DFT results

At the rev-vdW-DF2//r²SCAN+rVV10 level, the reaction Ga* + 3 F* + 2 CO(g) → Ga vacancy + GaF3(CO)2(g) at a top Ga atom (originally bonded to 3 F and 2 O) on fluorinated beta-Ga2O3(010), 11.6 F/nm² (1.37 nm² cell) (remark: not checked against measurements; the surface is metastable, as it has a lower form) shows an overall reaction energy per removed atom of 3.19 eV.
At the ωB97M-V//r²SCAN+rVV10 level, the reaction Li* + F* + pyridine(g) → Li vacancy + LiF(py)(g) (py = pyridine) at a top Li atom (originally bonded to 5 F) on LiF(100) (1.18 nm² cell) (remark: not checked against measurements) shows an overall reaction energy per removed atom of 3.11 eV.
According to r²SCAN+rVV10, the reaction Co* + 4 PF3(g) → Co(PF3)4(g) at the added Co atom (originally bonded to 3 Co) on Co(0001) with an adatom (1.31 nm² cell) (remark: not checked against measurements; a structure isn't fully relaxed) has an overall reaction energy per removed atom of -2.75 eV.
At the ωB97M-V//r²SCAN+rVV10 level, the reaction Zr* + 4 F* + Hacac(g) → Zr vacancy + ZrF3(acac)(g) + HF(g) at a top Zr atom (originally bonded to 6 F) on β-ZrF4(100) (1.54 nm² cell) (remark: r2SCAN+rVV10 missed its lab check on which materials etch) shows an overall reaction energy per removed atom of 3.19 eV.
According to r²SCAN+rVV10, the etch reaction ZrO2(s) + 4 Hhfac(g) → Zr(hfac)4(g) + 2 H2O(g) of ZrO2 (bulk) [P21/c] has an overall reaction energy per removed atom of -0.75 eV.
According to RPBE//r²SCAN+rVV10, the etch reaction ZrF4(s) + 2 Hacac(g) → ZrF2(acac)2(g) + 2 HF(g) of bulk ZrF4 [C2/c] (remark: only r2SCAN+rVV10 has a lab check's verdict) has an overall reaction energy per removed atom of 0.68 eV.
According to RPBE//r²SCAN+rVV10, the reaction Hf* + 4 F* + 2 HCl(g) → Hf vacancy + HfF2Cl2(g) + 2 HF(g) at a top Hf atom (originally bonded to 5 F and 1 O) on amorphous HfO2 with 6.7×10¹⁴ F atoms/cm² (1.19 nm² cell) (remark: r2SCAN+rVV10 missed its lab check on which materials etch; one patch of a glass that a learned potential made; the surface is metastable, as it has a lower form) has an overall reaction energy per removed atom of 1.95 eV.
According to r²SCAN+rVV10, the etch reaction ZnO(s) + 2 HCl(g) + 2 NH3(g) → ZnCl2(NH3)2(g) + H2O(g) of ZnO (bulk) [P63mc] has an overall reaction energy per removed atom of -1.74 eV.
According to RPBE//r²SCAN+rVV10, the reaction Y* + 3 HCl(g) + pyridine(g) → Y vacancy holding 3 H + YCl3(py)(g) (py = pyridine) at a top Y atom (originally bonded to 5 O) on pristine bixbyite Y2O3(111) surface (1.94 nm² cell) (remark: not checked against measurements) has an overall reaction energy per removed atom of -1.95 eV.
At the r²SCAN+rVV10 level, the etch reaction InF3(s) + 3 CH4(g) → In(CH3)3(g) + 3 HF(g) of InF3 (bulk) [R-3c] shows an overall reaction energy per removed atom of 6.40 eV.
According to r²SCAN+rVV10, the reaction Zn* + 2 F* + 2 CO(g) → Zn vacancy + ZnF2(CO)2(g) at a top Zn atom (originally bonded to 5 F) on (110) ZnF2 surface (1.65 nm² cell) (remark: not checked against measurements) has an overall reaction energy per removed atom of 3.44 eV.
At the rev-vdW-DF2//r²SCAN+rVV10 level, the etch reaction SnF4(s) + 3 HCl(g) → SnFCl3(g) + 3 HF(g) of SnF4 (bulk) [I4/mmm] (remark: only r2SCAN+rVV10 has a lab check's verdict) shows an overall reaction energy per removed atom of 0.32 eV.
According to r²SCAN+rVV10, the reaction Al* + 3 F* + HBr(g) → Al vacancy + AlF2Br(g) + HF(g) at a top Al atom (originally bonded to 5 F) on amorphous form of AlF3 (1.39 nm² cell) (remark: this method missed its lab check on which materials etch; one site of one small amorphous model) has an overall reaction energy per removed atom of 4.61 eV.
At the ωB97M-V//r²SCAN+rVV10 level, the reaction Ga* + 3 F* + 2 CH4(g) → Ga vacancy + GaF(CH3)2(g) + 2 HF(g) at a top Ga atom (originally bonded to 5 F) on five-coordinate site of GaF3(01-12) (2.01 nm² cell) (remark: r2SCAN+rVV10 missed its lab check on which materials etch) shows an overall reaction energy per removed atom of 6.03 eV.
At the r²SCAN+rVV10 level, the reaction Hf* + 4 F* + PMe3(g) → Hf vacancy + HfF4(PMe3)(g) at a top Hf atom (originally bonded to 6 F) on amorphous HfF4 (1.39 nm² cell) (remark: not checked against measurements; one site of one small amorphous model) shows an overall reaction energy per removed atom of 2.00 eV.
According to r²SCAN+rVV10, the reaction Mg* + 2 HCl(g) + 2 NH3(g) → Mg vacancy holding 2 H + MgCl2(NH3)2(g) at a top Mg atom (originally bonded to 5 O) on clean (100) surface of MgO (1.41 nm² cell) (remark: not checked against measurements) has an overall reaction energy per removed atom of -1.39 eV.
At the r²SCAN+rVV10 level, the reaction La* + 3 F* + 3 Zn(C2H5)2(g) → La vacancy + La(C2H5)3(g) + 3 ZnF(C2H5)(g) at a top La atom (originally bonded to 9 F) on (0001) LaF3 surface (1.33 nm² cell) (remark: this method missed its lab check on which materials etch) shows an overall reaction energy per removed atom of 10.69 eV.
According to rev-vdW-DF2//r²SCAN+rVV10, the reaction Co* + 2 Cl* + 2 CH4(g) → Co(CH3)2(g) + 2 HCl(g) at the added Co atom (originally bonded to 4 Cl) on (10-14) surface of CoCl2 with one extra CoCl2 unit (1.49 nm² cell) (remark: r2SCAN+rVV10 missed its lab check on which materials etch; its electronic state is in doubt) has an overall reaction energy per removed atom of 5.11 eV.
According to rev-vdW-DF2//r²SCAN+rVV10, the reaction Sc* + 3 F* + Al(CH3)3(g) → Sc vacancy + ScF2(CH3)(g) + AlF(CH3)2(g) at a top Sc atom (originally bonded to 5 F) on five-coordinate site of ScF3(100) (1.62 nm² cell) (remark: r2SCAN+rVV10 missed its lab check on which materials etch; the vacancy's form may be peculiar to r2SCAN+rVV10) has an overall reaction energy per removed atom of 5.56 eV.
According to r²SCAN+rVV10, the reaction Al* + 3 F* + Zn(C2H5)2(g) → Al vacancy + AlF2(C2H5)(g) + ZnF(C2H5)(g) at a top Al atom (originally bonded to 3 O and 3 F) on surface-fluorinated α-Al2O3(0001), 15.3 F nm⁻² (1.37 nm² cell) (remark: this method missed its lab check on which materials etch) has an overall reaction energy per removed atom of 5.41 eV.
At the rev-vdW-DF2//r²SCAN+rVV10 level, the reaction La* + 3 Hacac(g) → La vacancy holding 3 H + La(acac)3(g) at a top La atom (originally bonded to 6 O) on pristine (0001) facet of h-La2O3 (1.20 nm² cell) (remark: r2SCAN+rVV10 missed its lab check on which materials etch) shows an overall reaction energy per removed atom of -1.65 eV.
According to r²SCAN+rVV10, the reaction Ni* + 2 Cl* + 2 Hhfac(g) → Ni vacancy + Ni(hfac)2(g) + 2 HCl(g) at a top Ni atom (originally bonded to 5 Cl) on (10-14) NiCl2 surface (1.44 nm² cell) (remark: this method missed its lab check on which materials etch; a structure isn't fully relaxed; another spin state is close in energy) has an overall reaction energy per removed atom of 2.49 eV.
According to RPBE//r²SCAN+rVV10, the etch reaction CaF2(s) + 2 HCl(g) → CaCl2(g) + 2 HF(g) of CaF2 (bulk) [Fm-3m] (remark: only r2SCAN+rVV10 has a lab check's verdict) has an overall reaction energy per removed atom of 2.86 eV.
At the ωB97M-V//r²SCAN+rVV10 level, the etch reaction TiO2(s) + 4 CF3COOH(g) → Ti(CF3COO)4(g) + 2 H2O(g) of bulk TiO2 [P42/mnm] (remark: only r2SCAN+rVV10 has a lab check's verdict) shows an overall reaction energy per removed atom of 1.02 eV.